Calculated properties

Crystal	Space group	observed	Theory	Theoretical band gap [eV]
Bi1 Cs1 F6	R-3	-	HSE06	5.31
Al4 In2 O9	P-3c1	-	HSE06	5.13
rocksalt SrS	Fm-3m	band gap = 4.3 eV (face-centred cubic)	HSE06	3.44
Ac1 Cr1 O4 Sr1	I4mm	-	HSE06	3.85
spinel CdSc2Se4	-	-	HSE06	1.36
Ca1 F4 Rb2	I4/mmm	-	r2SCAN+rVV10	6.76
Ga3AlN4	Cm	Al0.25Ga0.75N (alloy): optical gap = 4.2 eV (film, nanostructure, 10 K, approximate absorption edge, waveguide layer in GaN quantum dot heterostructure, photoluminescence excitation)	DD-RSH-CAM with spin-orbit coupling	4.26
BaTe2	I4/mcm	-	HSE06	1.12